Calculated properties

compound & space group & case & functional & result \\
\hline
Ge-I & - & Li_{Ge}, 3.12% Li-doped & DFT-HSE06 & theoretical largest Eg near the Fermi energy 0.232 eV; theoretical ε(lowest unoccupied) − ε(highest occupied) 0.000 eV \\
Ag2Ba2Mg & P4/mbm & Ag_{i}^×, 30-atom cell, chemical potentials of the pure elements & DFT-r2SCAN & formation enthalpy 0.29 eV \\
C3CrMoW & P3m1 & V_{Cr}^×, 24-atom cell, chemical potentials of the pure elements & DFT-r2SCAN & formation enthalpy 5.29 eV \\
CHfSbZr (11-20) surface & P-3m1 & 8.5 Å thick & r²SCAN+SOC & theoretical E_gap 0.00 eV \\